Y-Rh-Cu compound Y$_{3}$Rh$_{2}$Cu (P$\bar{3}$m1)
functional: r²SCAN
imaginary part of the interband dielectric function at 3 eV: 8.0
imaginary part of the interband dielectric function at 5 eV: 10